When KBaBi [F$\bar{4}$3m] is calculated with DFT-LDA, the volume per atom is 45.3 Å3/atom. When ordered Mg$_{0.25}$Hg$_{0.25}$Zn$_{0.5}$Te$_{0.25}$Se$_{0.75}$ [Cm] (Cm order with 50% unlike pairs) is calculated with PET-OMAD-S+D3(BJ) (machine-learned potential), the volume per atom is 25.3 Å3/atom. We ran HSE06 hybrid DFT on MgTiZn [P4/nmm] and found that its volume per atom is 17.7 Å3/atom. We ran BLYP on LiHfIrSn [F-43m] and found that its volume per atom is 17.6 Å3/atom.